Calculated properties

Ag2CuSbTe4 (I-42m)
functional: r2SCAN+rVV10
electronic density of states at the Fermi level N(E_F): 0.32 per eV per atom